the reaction MoF6* + B* → MoF5* + BF* on Mo(321) precovered with 16.2 B per nm², 1.11 nm² cell / rev-vdW-DF2 (remark: the search may have missed a lower arrangement of the layer) / Mo-F distance in the transition state (breaking bond): 2.17 Å / F-B distance in the transition state (forming bond): 1.83 Å / magnitude of the transition state's imaginary frequency (rigid slab): 297 cm-1 / net Bader charge on the adsorbate in the transition state: -1.17 e / zero-point correction to the forward barrier: -0.06 eV